{"formula": "Sb substituting for Si at the coincidence interface of tetragonal MoSi2(110) with TiN(001)", "case": "one solute atom per 1.06 nm², matched at 6:12 surface cells, rotated by 1.7°, TiN strained by 2.7% and -3.8%", "xc": "DFT-r2SCAN", "remark": "not checked against measurements; an idealized interface, with no sites tried inside the TiN", "free-surface segregation energy from a substitutional site in bulk MoSi2 (negative if bound) (solute on the TiN fracture surface) [eV]": -0.95}
{"formula": "Mn substituting for Mo at the coincidence interface of tetragonal MoSi2(110) with Ti(0001)", "case": "one solute atom per 0.71 nm², matched at 4:9 surface cells, rotated by 0.1°, Ti strained by 2.8% and 2.5%", "xc": "DFT-r2SCAN", "remark": "not checked against measurements; an idealized interface, with no sites tried inside the Ti; the conductor would break within itself first", "free-surface segregation energy from a substitutional site in bulk MoSi2 (negative if bound) (solute on the MoSi2 fracture surface) [eV]": -1.37}